{"compound": "CoPtSe4", "system": "sheet", "method": "BLYP", "near-Fermi-level density of states (DOS, window half-width ≈ 0.4 eV) [states/eV per atom]": 0.834}
{"compound": "CaMo2Ge2C", "space_group": "P4/mmm", "system": "B substituting for C, 1 in 4", "method": "BEEF-vdW", "near-Fermi-level density of states (DOS, window half-width ≈ 0.4 eV) [states/eV per atom]": 0.481}
{"compound": "PdSiTi", "space_group": "P-62m", "method": "HSE06", "near-Fermi-level density of states (DOS, window half-width ≈ 0.2 eV) [states/eV per atom]": 0.394}
{"compound": "Ba3MgO", "space_group": "Pm-3m", "method": "HISS", "near-Fermi-level density of states (DOS, window half-width ≈ 0.4 eV) [states/eV per atom]": 0.734}